O2 adsorbate on the Al/Ru-terminated RuAl(110) facet
functional: rev-vdW-DF2
remark: some starts fell apart, so it may be short-lived
shortest O–Ru bond length between adsorbate and surface: 1.94 angstrom
length of the O–O bond in the adsorbed state: 1.40 angstrom

COOH on Ru(0001) with 9.8 preadsorbed O atoms per nm², 1.02 nm² surface supercell
functional: rev-vdW-DF2
shortest O–Ru bond length between adsorbate and surface: 2.13 angstrom
shortest C–Ru bond length between adsorbate and surface: 2.05 angstrom
longest O–C bond in the adsorbed species: 1.32 angstrom
d(O–H) in the adsorbate: 0.98 angstrom